Simulation summary

Compound  Symmetry  System  Method  Remark  Result
Ru2Al3  I4/mmm, #139  vacancy-assisted Pd migration, starting from Pd on Al's site and a vacancy of Al, whose lowest pair has Pd moved to Ru's site  r²SCAN  -  Bader charge of Pd (at the transition state) -1.51 e; magnetic moment of Pd (at the transition state) 0 μB; relaxation volume (at the transition state) -4.3 Å³; shortest Pd-Al distance (at the transition state) 2.45 Å; shortest Pd-Ru distance (at the transition state) 2.67 Å
hafnium nitride (HfN)  Fm-3m, #225  Pd substituting for Hf at the cation-centred (111) coherent twin boundary  r²SCAN  -  Bader charge of Pd (on the site nearest the fault plane) -0.04 e; distance from Pd to its nearest atom (on the site nearest the fault plane) 2.237 Å; Bader charge of Pd (far from the fault) 0.02 e; distance from Pd to its nearest atom (far from the fault) 2.138 Å; relaxation volume (far from the fault) 3.8 Å³
MoN  Pnma  Pd migration by the vacancy mechanism, on Mo's site, paired with a vacancy of Mo, axes b < c < a  r²SCAN  a structure wasn't relaxed in its final electronic state  Bader charge of Pd (in the lowest state) 0.51 e; magnetic moment of Pd (in the lowest state) 0 μB; relaxation volume (in the lowest state) -2.3 Å³; shortest Pd-N distance (in the lowest state) 2.05 Å
TaN  P-62m  Pd on Ta's site, the lowest of the inequivalent sites  r²SCAN  -  Bader charge of Pd -0.08 e; magnetic moment of Pd 0 μB; relaxation volume 1.5 Å³; shortest Pd-N distance 2.01 Å